First-principles data

We ran rev-vdW-DF2 on SiH3SiHSiH3 adsorbed on Si-terminated TaSi2(10-12) precovered with 17.7 Ta per nm² (1.53 nm² cell) (remark: the layer has a lower arrangement that the search missed) and found that its shortest Si–Ta bond length between adsorbate and surface is 2.59 Å, its shortest H–Ta bond length between adsorbate and surface is 1.93 Å, its r$_{max}$(Si–H), adsorbate-internal bonds is 1.74 Å and its r$_{max}$(Si–Si), adsorbate-internal bonds is 2.41 Å.